Simulation summary

Calculations on the reaction Rh(acac)(cod)* → Rh(acac)* + cod* on Rh(100) (acac: acetylacetonate, cod: 1,5-cyclooctadiene) with RPBE//rev-vdW-DF2 (remark: this method puts whole depositions too far uphill) yield a reaction energy for separately adsorbed reactants and products of 0.25 eV. With RPBE//rev-vdW-DF2, we obtain for the reaction CH3CH2OH* → CH2CH2OH* + H* on Ru(0001) precovered with 1.9 (Cp) per nm² (1.59 nm² cell) (remark: not checked against measurements) a reaction energy for separately adsorbed reactants and products of 0.15 eV. With rev-vdW-DF2 on r2SCAN+rVV10 geometries, we obtain for the reaction Na-O + H2 → Na-H + H-O of one molecule with one Na-O bond in non-crystalline Na2Si2O5 (at one 2.23 Å bond picked as typical, with the attacked Na bonded to 5 O, and the leaving O to 1 Si and 3 Na at angles of 97°, 97° and 134° to the bond) (remark: the same calculation in r2SCAN+rVV10 missed its lab check on reaction energies; a learned potential made the glass; other bonds change too; the search is unsure in glasses with a metal; the attacked bond doesn't fully break) a reaction energy relative to the gas-phase molecule and the pristine glass (negative = exothermic) of 1.57 eV. Calculations on the reaction Me* → CH2* + H* (ligand's decomposition on a metal; following CH4 → Me* + H) on bare Pt(111) (1.07 nm² cell) with rev-vdW-DF2//r2SCAN+rVV10 (remark: not checked against measurements; its electronic state is in doubt) yield an energy of the products relative to the reactants of 0.19 eV. Calculations on the reaction F* + H* → HF(g) (recombinative desorption) at two neighbouring top atoms (Si-F and Si-H) on otherwise H-terminated 4H-SiC(0001) (0.98 nm² cell) with rev-vdW-DF2//r2SCAN+rVV10 (remark: not checked against measurements) yield a ΔE_rxn (to separated products) of 4.42 eV. With r2SCAN+rVV10//rev-vdW-DF2, we obtain for the surface reaction Co(CH3N(CH2)CH2CH2N(CH3)CH3)_ads → Co_ads + CH3N(CH2)CH2CH2N(CH3)CH3_ads on Co/Si-terminated CoSi2(110) (remark: this method puts whole depositions too far uphill) a reaction energy for separately adsorbed reactants and products of -0.44 eV. With optB88-vdW//rev-vdW-DF2, we obtain for the reaction SiCl3OCH(CH3)2* → CH3CH(CH3)O* + SiCl3* on Si/Ti-terminated Ti5Si3(0001) (remark: not checked against measurements; the program warned about an electronic state) a reaction energy for separately adsorbed reactants and products of -1.92 eV. With rev-vdW-DF2, we obtain for the reaction Cu(iPr-amd)* → Cu(CH3CH(CH3)NC(CH2)NCH(CH3)CH3)* + H* on Al/Cu-terminated η2-CuAl(001) (axes b < c < a) (iPr-amd: N,N'-diisopropylacetamidinate) (remark: this method puts whole depositions too far uphill) a reaction energy for separately adsorbed reactants and products of 0.15 eV. With rev-vdW-DF2, we obtain for the reaction Ir(CH2CHCHCH2)(Cp)* + O* → Ir(CH2CHCHCH)(Cp)* + OH* on Ir(100) (remark: this method puts whole depositions too far uphill) a reaction energy for separately adsorbed reactants and products of -3.79 eV. With r2SCAN+rVV10//rev-vdW-DF2, we obtain for the reaction Al(N(CH3)2)(acac)* → Al(acac)* + N(CH3)2* on Al-terminated NiAl(100) (acac: acetylacetonate) (remark: this method puts whole depositions too far uphill) a reaction energy for separately adsorbed reactants and products of 0.36 eV. With r2SCAN+rVV10, we obtain for the reaction F* + H* → HF(g) (recombinative desorption) at two bonded surface atoms (Ge-F and Sn-H) on otherwise hydrogen-covered germanium (110) surface (1.36 nm² cell) (remark: not checked against measurements) a reaction energy including product desorption of 1.37 eV, a surface reaction energy excluding product desorption of 1.04 eV and an energy cost of desorbing the gaseous product from the surface of 0.33 eV. With RPBE//rev-vdW-DF2, we obtain for the reaction SiH4* + F* → SiH3* + HF* on Si-terminated Mo3Si(110) precovered with 17.7 F per nm² (1.35 nm² cell) (remark: not checked against measurements; the surface itself rearranges; it may split as it lands; the layer rearranges into a higher form than its reference, and a lower one may exist) a reaction energy for separately adsorbed reactants and products of 1.48 eV. With optB88-vdW//rev-vdW-DF2, we obtain for the dissociation of adsorbed H2O into adsorbed OH and H on the Al/Ru-terminated RuAl(110) surface (remark: not checked against measurements) a reaction energy for separately adsorbed reactants and products of -0.93 eV. Calculations on the reaction Si-O + NH3 → Si-NH2 + H-O of one molecule with one Si-O bond in non-crystalline Zn2SiO4 (at one 1.64 Å bond picked as typical, with the attacked Si bonded to 4 O, and the leaving O to 1 Si and 2 Zn at angles of 121° and 125° to the bond) with rev-vdW-DF2 on r2SCAN+rVV10 geometries (remark: the same calculation in r2SCAN+rVV10 missed its lab check on reaction energies; a learned potential made the glass; other bonds change too; the search is unsure in glasses with a metal) yield a reaction energy relative to the gas-phase molecule and the pristine glass (negative = exothermic) of 1.41 eV. Calculations on the etch step (*F)(*NH)AlF2 → the surface without it + AlF3(g) (AlF3 leaving; once the site has reacted with 3 HF) on (10-10) face of AlN with no preadsorbed species (0.93 nm² cell) with rev-vdW-DF2//r2SCAN+rVV10 (remark: not checked against measurements; the initial surface has a lower form) yield a ΔEr (final state: separated products) of 2.56 eV. With rev-vdW-DF2, we obtain for the reaction SiHBr* → SiBr* + H* on Si-terminated HfSi(210) (axes b < c < a) (remark: not checked against measurements) a reaction energy for separately adsorbed reactants and products of 0.21 eV.